DFT results

Within RPBE, Mo3Al [Pm-3n] (Cr3Si-type structure, in shear on (001) along [010], other stresses relaxed) (remark: not checked against measurements) is found to have a γ_eng at τ_peak of 31.5 %.